DFT results

| compound | case | theory | remark | result |
|---|---|---|---|---|
| gas-phase addition W((CH3)3CN)2(N(CH3)2)2 + HCl → W((CH3)3CNH)((CH3)3CN)(N(CH3)2)2Cl | - | PW6B95-D3(BJ)//ωB97X-D3(BJ) | not checked against measurements | reaction enthalpy at 298 K -96.7 kJ/mol |
| F-terminated m-HfO2(-111) (18.3 F nm⁻²) | ligand transfer F* + SiF2Cl2 → Cl* + SiF3Cl, which hands Cl to a top Hf atom (originally bonded to 5 F and 3 O), periodic surface cell, 1.31 nm² in area | transition-state theory on rev-vdW-DF2//r2SCAN+rVV10 | r2SCAN+rVV10 missed its lab check on barriers; the barrier may be largely the molecule's release from another site; the products lie above the transition state; the starting site has a lower form; the surface is metastable, as it has a lower form | log10 of the rate of crossing the barrier in s⁻¹ (from the gas at 1 Torr, per free site, 150 °C) -9.3; log10 of the rate of crossing the barrier in s⁻¹ (from the gas at 1 Torr, per free site, 250 °C) -7.5; log10 of the rate of crossing the barrier in s⁻¹ (from the gas at 1 Torr, per free site, 350 °C) -6.3; log10 of the rate constant of crossing the barrier in s⁻¹ (from the adsorbed state, 150 °C) -0.9; log10 of the rate constant of crossing the barrier in s⁻¹ (from the adsorbed state, 250 °C) 1.5; log10 of the rate constant of crossing the barrier in s⁻¹ (from the adsorbed state, 350 °C) 3.1 |
| orthorhombic Pca2₁ Hf0.5Zr0.5O2 | film orientation (101), -3% biaxial strain, Hf16Zr16O64 simulation cell, one quasi-random structure | r2SCAN+rVV10 | - | mean polar displacement of the anions from their fluorite sites 0.308 Å |
| zinc-blende boron arsenide | diffusion of interstitial Ta, path: the lowest for long-range travel, charge +1 | hybrid DFT (HSE06) | not checked against measurements | migration barrier 3.14 eV; migration volume (positive if pressure raises the barrier) 3.6 Å³; slope of the migration barrier with tensile biaxial strain in the (001) plane (minimum over orientations) -173 meV/%; slope of the migration barrier with tensile biaxial strain in the (001) plane (maximum over orientations) 133 meV/%; slope of the migration barrier with tensile strain under uniaxial stress along [110] (minimum over orientations) -145 meV/%; slope of the migration barrier with tensile strain under uniaxial stress along [110] (maximum over orientations) 97 meV/% |
| 5-atom Fe cluster on single-layer hexagonal BN | minimum-energy piled-up or vertical arrangement | r2SCAN+rVV10 | - | shortest Fe-Fe distance within the cluster 2.28 Å; shortest distance to a surface N atom 2.10 Å; net Bader charge on the cluster 0.28 e; net Hirshfeld spin moment on the cluster 15.9 μB; adhesion energy against the free cluster frozen in this shape (positive if bound) 1.02 eV |
| isolated neutral Hf–Hg atom pair | lowest-lying state found, measured from the free-atom dissociation limit | scalar-relativistic ωB97M-V | not checked against measurements; lacks spin-orbit coupling, which matters here | interaction energy (1.1 Å apart) 198.8 eV; interaction energy (1.2 Å apart) 128.1 eV; interaction energy (1.3 Å apart) 83.95 eV; interaction energy (1.4 Å apart) 55.81 eV; interaction energy (1.5 Å apart) 37.58 eV; interaction energy (1.6 Å apart) 25.57 eV |
| α-alumina | Zr_Al-Ga_Al, charge 0, spin 1/2, about C1 symmetry, nucleus: Al with 6 O at 1.80 to 2.00 Å, 3.25 Å from the atom with the most spin | r2SCAN on HSE06 geometries | this charge is never the stable one | quadrupole coupling eQVzz/h of ²⁷Al -4.30 MHz; net spin on the atom (in its Voronoi cell) 0.005 electrons |
| H-passivated Si(110) surface with one H bonded to each top-layer Si | gain peak (mostly the umbrella of CH3 bonded to Si) in the infrared difference spectrum (after less before, reacting groups only, field normal to the surface, 20 cm-1 line width) of the step Si-H* + SiMe3(NMe2) → Si-SiMe3* + HNMe2, computational cell 1.3 nm² in area | r2SCAN+rVV10 | not checked against measurements; the product may have lower forms | infrared intensity gained (per cell, as that of one line of the same height) 4.7 km/mol |
| CH3OH* dissociating to CH2OH* + H* on Al/Cu-terminated η2-CuAl(001) (b < c < a) | - | harmonic transition-state theory on rev-vdW-DF2 | this method missed its lab check on barriers | log10 of the forward rate constant in s⁻¹ (200 °C) -2.4; log10 of the forward rate constant in s⁻¹ (300 °C) 0.1; log10 of the forward rate constant in s⁻¹ (400 °C) 1.8; log10 of the backward rate constant in s⁻¹ (300 °C, per site at unit coverages) -0.4; log10 of the reaction probability per collision from the gas (300 °C) -7.9 |
| SiO2 on (001)-oriented Si | added S atom (bonded to 1 Si at 2.05 Å; 0.6 Å into the amorphous SiO2 from the interface) at a Si dangling bond (backed by three Si, a model of the Pb1 centre) with added S (charge -1; at the interface) in a stack | r2SCAN ΔSCF on HSE06 geometries | atoms' shifts narrowly missed their lab check; one small model of the interface | core-level S 2p3/2 binding energy (from the valence band maximum of Si, calibrated to one measured line) 159.11 eV |
| wurtzite AlN with Sr on 25% of the cation sites and Sn on 25% of the cation sites | stress-free, one quasi-random Al24Sr12Sn12N48 cell | r2SCAN+rVV10 | the gap is narrow, which makes responses unsure | longitudinal sound speed along c at open circuit 6.81 km/s |
| Ti(N(CH3)2)2Cl2 adsorbed at the Si/Ti-terminated (0001) facet of Ti5Si3 | - | r2SCAN+rVV10//rev-vdW-DF2 | the same calculation in rev-vdW-DF2 missed its lab check; run without spin, with rev-vdW-DF2's change with spin added | adsorption energy (negative if bound) -3.68 eV; formation energy (against Ti(s), CH4(g), NH3(g), HCl(g) and H2(g)) -3.36 eV |